Compound & Symmetry & Theory & Result \\
\hline
Al$_{2}$Ba$_{2}$NaH$_{11}$ & I4/mmm, no. 139 & r²SCAN & in-plane electron effective mass m*$_{ab}$ 0.49 m₀; electron effective mass along c 0.94 m₀ \\
K2SbO2(PO4) & Pnma & r²SCAN & electron effective mass along [010] 0.38 m₀; a-axis electron effective mass 1.0 m₀; electron effective mass along c 1.3 m₀ \\
RuCoLiF$_{6}$ & P$\bar{3}$1c, no. 163 & r²SCAN+U & electron effective mass along c 7.1 m₀ \\
PdCo$_{2}$RbBr$_{8}$ & P$\bar{1}$, no. 2 & r²SCAN+U+rVV10 & electron effective mass at 6° from the a axis 3.3 m₀; effective electron mass at 14° to the b* axis 18 m₀; effective electron mass at 14° to the [1$\bar{1}$$\bar{1}$] direction 24 m₀ \\
AlCs$_{3}$Sb$_{2}$ & Ibam, no. 72 & r²SCAN+rVV10 & a-axis electron effective mass 0.20 m₀; electron effective mass along [010] 0.27 m₀; electron effective mass along c 0.30 m₀ \\
Sr2AgP & R-3m & r²SCAN+rVV10 & in-plane electron effective mass m*$_{ab}$ 0.27 m₀; electron effective mass along c 0.34 m₀ \\
Ca3NCl3 & P21/m & r²SCAN & electron effective mass along [010] 0.51 m₀; a-axis electron effective mass 0.55 m₀; m$_{e}$* (⊥ ab) 3.4 m₀ \\
KNpO2(CO3) & P63/mmc & r²SCAN & in-plane electron effective mass m*$_{ab}$ 30 m₀ \\
Nd2H2I3Br & P3m1 & r²SCAN+rVV10 & in-plane electron effective mass m*$_{ab}$ 1.4 m₀; electron effective mass along c 0.71 m₀ \\
Re$_{2}$AgNaO$_{8}$ & C2/m, no. 12 & r²SCAN+rVV10 & electron effective mass along [010] 3.8 m₀; electron effective mass at 20° from the a axis 3.8 m₀; electron effective mass at 20° from c* 5.4 m₀ \\
NiRe$_{2}$O$_{8}$·4H$_{2}$O & P$\bar{1}$, no. 2 & r²SCAN+U+rVV10 & effective electron mass at 2° to the [1$\bar{1}$$\bar{1}$] direction 1.5 m₀; effective electron mass at 15° to the [11$\bar{1}$] direction 9.1 m₀; effective electron mass at 15° to the [1$\bar{1}$1] direction 34 m₀ \\
Na2Au2UTe4 & C2/m & r²SCAN+rVV10 & electron effective mass along [010] 2.2 m₀; electron effective mass at 6° from the a axis 2.9 m₀; electron effective mass at 6° from c* 14 m₀ \\
KLaCr2O8 & P21/c & r²SCAN & electron effective mass along c 6.0 m₀; electron effective mass along [010] 10 m₀ \\
NaSr4F10 & C2/m & r²SCAN & a-axis electron effective mass 32 m₀; electron effective mass along [010] 43 m₀ \\
C$_{22}$H$_{40}$N$_{14}$S$_{4}$ & P$\bar{1}$, no. 2 & r²SCAN+rVV10 & electron effective mass at 5° from the a axis 6.1 m₀; electron effective mass at 5° from c* 26 m₀ \\
MoV$_{2}$TiO$_{6}$ & R3, no. 146 & r²SCAN+U & in-plane electron effective mass m*$_{ab}$ 16 m₀ \\
C$_{12}$H$_{20}$Cl$_{2}$N$_{2}$O$_{2}$Pd & P2$_{1}$, no. 4 & r²SCAN+rVV10 & a-axis electron effective mass 6.2 m₀ \\
HfInAgS$_{3}$ & Cmcm, no. 63 & r²SCAN & a-axis electron effective mass 0.21 m₀; electron effective mass along [010] 0.94 m₀; electron effective mass along c 2.8 m₀ \\
La$_{2}$Te$_{2}$S & Ibam, no. 72 & r²SCAN+rVV10 & electron effective mass along [010] 0.32 m₀; electron effective mass along c 0.36 m₀; a-axis electron effective mass 1.0 m₀ \\
LaGeTe$_{3}$ & P2$_{1}$/c, no. 14 & r²SCAN+rVV10 & electron effective mass at 9° from the normal to the bc plane 0.36 m₀; electron effective mass along [010] 0.78 m₀; m$_{e}$* (9° from [001]) 2.2 m₀ \\
SrAg2FeF8 & P2/m & r²SCAN+U & electron effective mass along [010] 1.7 m₀; m$_{e}$* along [101] 7.9 m₀ \\
HoPm$_{3}$Cs$_{4}$S$_{8}$ & R$\bar{3}$m, no. 166 & r²SCAN+rVV10 & in-plane electron effective mass m*$_{ab}$ 0.48 m₀; electron effective mass along c 0.61 m₀ \\
C$_{10}$H$_{5}$IO$_{3}$ & P$\bar{1}$, no. 2 & r²SCAN+rVV10 & m$_{e}$* at 10° from b 4.7 m₀; electron effective mass at 15° from c* 9.9 m₀; electron effective mass at 14° from the normal to the bc plane 32 m₀ \\
SnGaRbF$_{6}$ & P3, no. 143 & r²SCAN & in-plane electron effective mass m*$_{ab}$ 0.78 m₀; electron effective mass along c 1.3 m₀ \\